Simulation summary

When LaPdPb2 (space group Cmcm) is calculated with PBEsol, the lowest Γ-point phonon frequency excluding acoustic modes (imaginary reported as negative) is -37.22 cm⁻¹. We ran HSE06 on Sn4Pb2STe5 (space group P3m1) (+1.5% uniaxial strain along [11-20]) and found that its volume per atom is 32.1 A^3/atom. When strontium peroxide (space group I4/mmm) (under 9 GPa) is calculated with HSE06, the calculated band gap is 4.53 eV. When C20H16Br2 (space group P-1) ((001) plane strained biaxially by +1.5%) is calculated with HSE06+D3, the length of lattice vector a is 4.541 Å, the length of lattice vector b is 7.585 Å, the unit cell dimension c is 12.32 Å, the calculated density is 1.672 g/cc, the ⟨dNN⟩ is 1.180 Å and the shortest C–neighbor distance in the first coordination shell is 1.083 Å. When Cs2KRbMg2Cd2Sb4 (space group Fmm2) (+1.2% uniaxial strain along [100]) is calculated with M11, the calculated band gap is 4.81 eV. When C8H4N2Se2 (space group P2_1/c) (under 0.5 GPa) is calculated with MN12-SX, the calculated smallest valence-to-conduction band gap at the same k-point is 3.692 eV. When Cu6SnTeS8 (space group F-43m) is calculated with MACE-MPA-0 (machine-learned potential) (remark: without LO-TO splitting), the highest Γ-point phonon frequency is 316 cm⁻¹. When PbCoRh2 (space group I4/mmm) is calculated with r²SCAN (remark: doubtful: it relaxed to a cell whose proportions differ from the given one's by over 8%), the C12 is 122.1 GPa, the C13 is 174.1 GPa, the C33 is 205.3 GPa, the C44 is 79.05 GPa, the largest on-site spin moment is 2.114 μB and the ν_VRH is 0.383. We ran LDA on PtLiRbF6 (space group P312) and found that its heat of formation is -2.32 eV per atom. We ran PBEsol on Ru3NiAl6 (space group Amm2) and found that its heat of formation is -0.63 eV per atom. When HfCrF6 (space group I4/mmm) (ferromagnetic order) is calculated with PBEsol+U, the largest on-site spin moment is 3.748 μB. When C2Cl4N3P (space group Cmcm) is calculated with PET-MAD-S 1.6+D3(BJ) (machine-learned potential), the lowest Γ-point phonon frequency excluding acoustic modes (imaginary reported as negative) is 28.84 cm⁻¹.